Computed values

Within DFT-HSE06, a cobalt aluminide(11-20) slab (P3m1, No. 156) (6.7 Å slab) is found to have a density of electronic states g(E) within roughly 0.2 eV on either side of the Fermi level of 0.225 states/eV per atom, a spin polarisation of the electronic states near the Fermi level of 15.99 % and a highest spin moment of any atom of 2.119 μ_B.
Within DFT-r2SCAN, the (001) surface of IrAl2 (Cmcm) (17.8 Å film) is found to have a density of electronic states g(E) within roughly 0.2 eV on either side of the Fermi level of 0.260 states/eV per atom.
a Cr2HfN4V(11-20) slab (R3m, No. 160) (7.6 Å slab) was studied in DFT-r2SCAN (remark: doubtful), where its density of electronic states g(E) within roughly 0.2 eV on either side of the Fermi level equals 0.327 states/eV per atom, its spin polarisation of the electronic states near the Fermi level equals 30.85 % and its highest spin moment of any atom equals 3.117 μ_B.
a CaRu4Sn6(001) slab (I-42m, No. 121) (14.7 Å slab) was studied in rMS-RPBEl, where its density of electronic states g(E) within roughly 0.2 eV on either side of the Fermi level equals 0.715 states/eV per atom.
a CaFSe2Y(100) slab (P4/nmm, No. 129) (5.9 Å slab) was studied in DFT-r2SCAN (remark: doubtful: the cell's symmetry or starting geometry may have kept it from a lower structure), where its density of electronic states g(E) within roughly 0.2 eV on either side of the Fermi level equals 0.157 states/eV per atom.
Within DFT-PBEsol, TiPt2Al (P4/mmm) is found to have a density of electronic states g(E) within roughly 0.2 eV on either side of the Fermi level of 0.672 states/eV per atom, a ⟨v_F⟩ of 3.635 10⁵ m/s, an arithmetic mean of the Voigt and Reuss shear moduli of 76.39 GPa, an E_Hill of 204.4 GPa, a C11 of 278.6 GPa and a C12 of 155.2 GPa.
Within DFT-HSE06, AgCu2Ru (P3m1, No. 156) is found to have a density of electronic states g(E) within roughly 0.2 eV on either side of the Fermi level of 0.424 states/eV per atom, a spin polarisation of the electronic states near the Fermi level of -34.49 % and a highest spin moment of any atom of 1.370 μ_B.
Within MS-PBEl, a RhW(110) slab (P4/mmm, No. 123) (9.7 Å slab) is found to have a density of electronic states g(E) within roughly 0.2 eV on either side of the Fermi level of 0.805 states/eV per atom.
a GdPdSb2(100) slab (P4/nmm, No. 129) (8.8 Å slab) was studied in DFT-HSE06, where its density of electronic states g(E) within roughly 0.2 eV on either side of the Fermi level equals 0.459 states/eV per atom, its spin polarisation of the electronic states near the Fermi level equals 8.22 % and its highest spin moment of any atom equals 7.153 μ_B.
Within DFT-HSE06, Hf2Ir (I4/mmm, No. 139) is found to have a density of electronic states g(E) within roughly 0.2 eV on either side of the Fermi level of 0.320 states/eV per atom and a ⟨v_F⟩ of 6.203 10⁵ m/s.
a MoNbTi(11-20) slab (P3m1, No. 156) (11.2 Å slab) was studied in DFT-r2SCAN, where its density of electronic states g(E) within roughly 0.2 eV on either side of the Fermi level equals 1.131 states/eV per atom.
an aluminum antimonide(010) slab (Cm, No. 8) (4.8 Å slab) was studied in DFT-r2SCAN (remark: doubtful), where its density of electronic states g(E) within roughly 0.2 eV on either side of the Fermi level equals 0.323 states/eV per atom.
A freestanding sheet of Ni5Se2Si (I4/mmm, No. 139) (1L nanosheet) was studied in DFT (LDA), where its density of electronic states g(E) within roughly 0.2 eV on either side of the Fermi level equals 0.553 states/eV per atom.
Within r2SCAN+D3(BJ)-ATM, an InTi8(100) slab (I4/mmm, No. 139) (17.7 Å slab) is found to have a density of electronic states g(E) within roughly 0.2 eV on either side of the Fermi level of 1.321 states/eV per atom.
a Mo5V2(001) slab (C2/m, No. 12) (13.6 Å slab) was studied in HISS, where its density of electronic states g(E) within roughly 0.2 eV on either side of the Fermi level equals 0.491 states/eV per atom.
a Ru4Ti5W(101) slab (P4/mmm, No. 123) (9.0 Å slab) was studied in optB88-vdW, where its density of electronic states g(E) within roughly 0.2 eV on either side of the Fermi level equals 0.667 states/eV per atom.